First-principles data

Q: What does GGA-PBEsol give for the band of the Si-O stretch of OH bonded to Hf and Si (one mode per cell) at the reacting site before the step O-HfCl3* + H2O2 → O-HfCl2(OOH)* + HCl (earlier: HfCl4 binds at O-H and loses Cl as HCl) on α-cristobalite SiO2(101) with 4.9 single silanols per nm² (1.6 nm² cell) (remark: not checked against measurements; less sure, as it couples to atoms that were held; rough, from few k-points)?
A: The in-plane infrared intensity Ix + Iy per cell is 490 km/mol.

Q: What does r²SCAN give for a silver atom occupying a tantalum lattice site in TiTaN2 (I41/amd, tetragonal) (chemically ordered alloy) (remark: not checked against measurements)?
A: The dissolution energy of Ag with elemental bulk Ag and Ta as reference states is 3.93 eV.

Task: estimate the ωB97M-V/SMD//B3LYP-D4 with no outer waters result for the aqueous conversion of [Ti(C3H2O4)(H2O)4]⁺ (octahedral, doublet, ligand bound by 2 carboxyl O) to [Ti(C3H3O4)(OH)(H2O)3]⁺ (octahedral, doublet, ligand bound by 2 carboxyl O, protonated at carboxyl O) (balanced by liquid water; ligand, in any protonation state: malonate) (remark: not checked against measurements).
Answer: standard Gibbs energy change at 25 °C 12.4 kJ/mol

Task: estimate the GGA-PBEsol result for non-crystalline Ir60Ta15N25 (rapidly cooled from the liquid state) (remark: its elements have begun to separate, so it may depend on the cell's size; a learned potential made the glass).
Answer: d_min(Ta–Ta) 2.98 Å, min. Ta-to-N NN distance 1.86 Å, min. Ta-to-Ir NN distance 2.53 Å, d_min(N–N) 2.47 Å, min. N-to-Ir NN distance 1.85 Å and d_min(Ir–Ir) 2.43 Å